Calculated properties

With ωB97M-V//ωB97X-D3(BJ), we obtain for the product-side complex along the gas-phase abstraction path from Nb(CH$_{3}$)$_{3}$Cl$_{2}$ + OH to Nb(CH$_{2}$)(CH$_{3}$)$_{2}$Cl$_{2}$ + H$_{2}$O (spin doublet) (remark: not checked against measurements) a H(298 K) − ΣH(free reactants, 298 K) of -100.1 kJ mol⁻¹.
Calculations on random substitution of silicon by argon in titanium disilicide (space group #70) (6.2 defects per 100 lattice sites, i.e. 9% of the Si sublattice, static lattice, directionally averaged) with LDA + Kubo-Greenwood on PBEsol geometries (remark: many defects may have changed form on relaxing) yield a residual electrical resistivity of 142 μΩ cm and a concentration-normalised residual resistivity of the defects of 23 μΩ cm per % of sites.